DFT results

Cu [Fm-3m], (111) cleavage with Cr replacing Cu atoms at the fracture plane, 4.52 Cr per nm² or 1 per 4 primitive cells of the plane, neutral cell, cut between atomic planes 2.06 Å apart; RPBE on rescaled r²SCAN geometries (remark: not checked against measurements); relaxed work of separation W_sep (both surfaces combined) 2.30 J/m2